Computed values

Q: What does r2SCAN+rVV10 give for Ta₇Se₂S in P4/nmm, tetragonal?
A: The modulus of rigidity is 53 GPa and the Young's modulus is 134 GPa.

Task: estimate the r2SCAN+rVV10 result for N₃S₃F₃ in R-3, rhombohedral.
Answer: modulus of rigidity 8 GPa and Young's modulus 21 GPa

Q: What does r2SCAN give for NiPtGeSi in P2₁/m, monoclinic?
A: The modulus of rigidity is 76 GPa and the Young's modulus is 197 GPa.

Q: What does r2SCAN+U give for triclinic FeVO4 in P-1?
A: The modulus of rigidity is 43 GPa and the Young's modulus is 113 GPa.

Q: What does r2SCAN give for SmPt2Ge2 in P4/nmm?
A: The modulus of rigidity is 30 GPa and the Young's modulus is 84 GPa.

Q: What does r2SCAN give for KSc4SbAs2Te2 in R-3m?
A: The modulus of rigidity is 35 GPa and the Young's modulus is 86 GPa.

Task: estimate the r2SCAN result for K2Sc12Ge3PS11 in Ama2.
Answer: modulus of rigidity 38 GPa and Young's modulus 95 GPa

Task: estimate the r2SCAN result for Ir₂ZnSi in Fm-3m, cubic.
Answer: modulus of rigidity 71 GPa and Young's modulus 195 GPa

Q: What does r2SCAN give for NiCuBi₆ in Pmn2₁, orthorhombic?
A: The modulus of rigidity is 13 GPa and the Young's modulus is 33 GPa.

Q: What does r2SCAN give for Ni₂₅Si₉ in P-3, trigonal?
A: The modulus of rigidity is 71 GPa and the Young's modulus is 192 GPa.

Q: What does r2SCAN give for TiCl3F in I41/a?
A: The modulus of rigidity is 6 GPa and the Young's modulus is 14 GPa.

Task: estimate the r2SCAN result for MgFeTa₄O₁₂ in Cmmm, orthorhombic.
Answer: modulus of rigidity 95 GPa and Young's modulus 247 GPa

Task: estimate the PBEsol result for Na2O2 in P-62m.
Answer: modulus of rigidity 32 GPa and Young's modulus 79 GPa

Q: What does r2SCAN+rVV10 give for ordered Rb₀.₅K₀.₅F in P6₃/mmc, hexagonal?
A: The modulus of rigidity is 16 GPa and the Young's modulus is 42 GPa.

Q: What does r2SCAN give for TcFe₂Pd₅ in I4/mmm, tetragonal?
A: The modulus of rigidity is 76 GPa and the Young's modulus is 199 GPa.

Task: estimate the r2SCAN+rVV10 result for Nb₅V₇O₃₀ in Pm, monoclinic.
Answer: modulus of rigidity 50 GPa and Young's modulus 134 GPa